DFT results

Calculations on CaCuZnAl in R3m with MS-PBEl (remark: doubtful: it includes the strain energy of another functional's geometry) yield a ΔE$_f$ of -0.24 eV/atom. Calculations on the Pt-Co-Al compound PtCoAl$_3$ in P2$_1$/m with DFT (PBEsol) yield a ΔE$_f$ of -0.71 eV/atom.